First-principles data

crystal & space group & case & theory & E$_{f}$ [eV] \\
\hline
Mg$_{2}$Au & Pnma & neutral magnesium on the gold site (MgAu), Au-rich environment, 24 atoms per supercell & DFT (r2SCAN) & 2.71 \\
Sr2Zn4GeSi3 & P-4m2 & neutral O interstitial, 30-atom cell, from the pure elements & SevenNet-l3i5 (machine-learned potential) & -2.63 \\
BeZnSn2As4 & I-42m & neutral Zn vacancy, 32-atom cell, from the pure elements & DFT (r2SCAN) & 2.76 \\
In$_{5}$AlP$_{4}$As$_{2}$ & Pm & neutral aluminum on the phosphorus site (AlP) (site 4 of 4), 24 atoms per supercell, pure elements as reference & PET-OMat-S (machine-learned potential) & 2.59 \\